First-principles data

DFT (r2SCAN) run on CaUO4 in R-3m finished: electronic part of the relative permittivity at the r²SCAN level = 5.63
LDA against the same mixture run on NaMg₂PdPt₂ in #123, compare: mixture finished: formation energy with respect to competing phases (LDA) = 65 meV per atom
r2SCAN+rVV10 run on In₂Te₃S₂ in #36 finished: highest hole effective mass in any crystal direction = 4.04 m0, splitting between the top two valence bands at the VBM = 0.61 eV, smallest splitting between the lowest and next conduction bands near the conduction band minimum = 0.00 eV, minimum splitting between the top two valence bands near the VBM = 0.14 eV, avg. intralayer hole eff. mass = 0.37 m0
DFT (r2SCAN) run on GeAsP in #26 finished: highest hole effective mass in any crystal direction = 1.46 m0, hole DOS mass = 2.31 m0, splitting between the top two valence bands at the VBM = 0.54 eV, minimum splitting between the top two valence bands near the VBM = 0.03 eV, limited density-of-states mass m_de for electrons = 2.55 m0
r2SCAN+rVV10, averaged at 300 K run on Ba₂CdAs₂ in #36 finished: average hole effective mass = 0.47 m0
r2SCAN+rVV10 run on CrSiTe₃ in #148 finished: m*_DOS,e = 1.05 m0, m*_e along the lightest axis = 0.38 m0, electron effective mass in the heaviest direction = 0.82 m0, splitting between the lowest and next conduction bands at the conduction band minimum = 0.71 eV, hole DOS mass = 1.57 m0, lowest hole effective mass in any crystal direction = 0.40 m0
DFT (r2SCAN) run on PtTe in #166 finished: ρ_calc = 11.34 g/cm3, cohesion energy = 4.36 eV per atom, electronic density of states at the Fermi level N(E_F) = 0.448 per eV per atom
hybrid DFT (HSE06) run on NaScTi₂O₆ in #31 finished: high-frequency dielectric constant ε_∞ = 5.12, frequency of the softest optical mode at the Brillouin-zone center = -120 1/cm, highest zone-centre phonon wavenumber with the longitudinal-optical (LO) correction = 862 1/cm